When CuAl2-type Ta2Ni (space group I4/mcm) is calculated with MS0, the density of states within about 0.4 eV of the Fermi level is 0.884 states/eV per atom.